First-principles data

| Formula | Space group | System | Theory | Remark | Result |
|---|---|---|---|---|---|
| Ni<sub>3</sub>Cu<sub>3</sub>Sn<sub>2</sub> | Pmm2 | - | PBE | - | a-axis length 4.308 Å; lattice parameter b 5.429 Å; lattice parameter c 4.680 Å; ρ 9.164 g/cc; average nearest-neighbour interatomic distance 2.613 Å; shortest Cu–neighbor distance in the first coordination shell 2.552 Å |
| Tl3NbSe4 | I-43m | +1% biaxial strain in the (110) plane | PBE | - | ρ 6.471 g/cc; average nearest-neighbour interatomic distance 2.746 Å; shortest Nb–neighbor distance in the first coordination shell 2.418 Å; maximum first-shell Nb–neighbour separation r<sub>max</sub> 2.421 Å; strain component in the direction normal to (110) -1.158 % |
| ordered InSe<sub>0.5</sub>S<sub>0.5</sub> | P-6m2 | ordered P-6m2 structure with 33% unlike-atom pairs | PBE+D3(BJ) | - | cell volume per atom 27.9 A^3/atom |
| AlTa5C6 | P-3m1 | - | PET-OMat-S (machine-learned potential) | - | bulk modulus B<sub>0</sub> 290 GPa |
| ordered Hf<sub>0.2</sub>Zr<sub>0.8</sub>O<sub>2</sub> | I4/m | biaxially strained by +0.75% in the (001) plane | PBEsol | - | calculated VBM–CBM gap 3.22 eV |
| YSc<sub>2</sub>Al<sub>2</sub>N<sub>5</sub> | R-3m | - | WC | - | CBM effective mass 0.30 mₑ |
| Pt<sub>3</sub>NiSi<sub>4</sub> | Pm | biaxially strained by +2% in the (001) plane | PET-OMAD-S (machine-learned potential) | - | cell volume per atom 14.4 A^3/atom |
| Rb<sub>2</sub>NiTe<sub>2</sub> | Immm | uniaxially strained by +2% along [010], zero transverse strain | PBE | without LO-TO splitting | top zone-centre optical mode 226 1/cm |
| CoNi2Cu | P3m1 | - | r2SCAN | - | net spin moment 0.77 μB per atom |
| PbZrO<sub>3</sub> | Amm2 | - | PBEsol | - | maximum first-shell Pb–neighbour separation r<sub>max</sub> 2.642 Å |
| ordered W<sub>0.6</sub>Mo<sub>0.4</sub> | C2/m | biaxially strained by +0.8% in the (001) plane | LAK | - | density of states N(E) averaged over approximately E<sub>F</sub> ± 0.2 eV 0.427 states/eV per atom |
| ScBiFe<sub>2</sub>O<sub>6</sub> | R3 | biaxially strained by +4.5% in the (0001) plane | PBE | doubtful: the run may have ended in a false, metastable or unconverged electronic or spin state | density of states N(E) averaged over approximately E<sub>F</sub> ± 0.2 eV 0.322 states/eV per atom; spin polarization around the Fermi energy -21.27 %; maximum local spin moment 3.964 μB |